Computed values

compound  space group  case  method  remark  result
Bi5Zr2O12  C2/m  -  r²SCAN+rVV10  -  average volume per atom 15.1 Å³/atom
NbMo intermetallic  Cmmm  (131) surface plane  r²SCAN  -  electron work function 3.86 eV
SmCuPb  P63mc  -  r²SCAN  4f moments left out  net magnetization 0.00 Bohr magnetons per atom
HfTi₅C₄ (hafnium titanium carbide)  C2/m  -  r²SCAN  -  shear modulus G 115 GPa; Young's modulus (Y) 285 GPa
ZnBeSi2N4  Pc  -  optB86b-vdW  -  formation energy -1.12 eV per atom
Sc₂Ir₅ZnB₂ (scandium iridium zinc boride)  P4/mbm  (110) surface plane  r²SCAN  -  electron work function 4.23 eV
beta-lead orthovanadate  -  (100) surface plane  HSE06, as a correction to r²SCAN  -  HSE06 electron affinity 1.98 eV; IP (HSE06) 6.25 eV
Au₂SnSe₂S  Cmc2₁  -  HSE06+D3  -  formation energy -0.07 eV per atom